First-principles data

Crystal	Case	Functional	Remark	Quadrupole coupling C_Q of ¹⁷O [MHz]
InGaZnO4 in the amorphous phase	O atom (bonded to 1 In and 3 Zn; to 1 Ga and 2 Zn without the defect; 2.50 Å from the defect) at interstitial H (charge -1; as H on metal; nearest metals Ga at 1.6 Å, Zn at 1.8 Å, Zn at 2.9 Å, Ga at 3.1 Å and Zn at 3.5 Å)	HSE06 on r2SCAN geometries	such values missed their lab check; a learned potential made the glass; usually not the lowest form at this charge; includes a lasting rearrangement of the glass; the sign means little, as η is near 1	-2.92